DFT results

According to SCAN, a neutral V<sub>Pb</sub> center in Li<sub>2</sub>MgPb (space group Fm-3m, #225) (supercell size: 32 atoms) (remark: doubtful) has a density of states within about 0.4 eV of the Fermi energy of 0.247 states/eV per atom.